Simulation summary

[PBEsol ΔSCF on r²SCAN+rVV10 geometries] clean NiSi(010) (Pnma setting, b the shortest axis), I atom (bonded to Ti, and to Ni of the surface; one of 2 alike) of intact adsorbed TiI4, surface concentration Γ = 0.89 nm⁻² (remark: not checked against measurements; the thin slab distorts; the surface is metastable, as it has a lower form; partly dissociated, with a bond stretched by over 18%; at best metastable, as a reacted form is lower): core-level I 3d5/2 binding-energy shift (relative to I bonded to Ti in gaseous titanium tetraiodide, after adding the adsorbate-free surface's work function) = -2.23 eV
[HSE06 ΔSCF on r²SCAN+rVV10 geometries] bare h-La2O3(0001), I atom (in H2ISi; bonded to Si, and to La of the surface) of reacted SiH2I2 (split into H2ISi (on La and O) and I (on La)), surface concentration Γ = 0.83 nm⁻² (remark: not checked against measurements; other products may be lower; a little less sure, as it converged slowly): I 3d5/2 binding energy shift relative to I bonded to Si in gas-phase SiH2I2 = -1.46 eV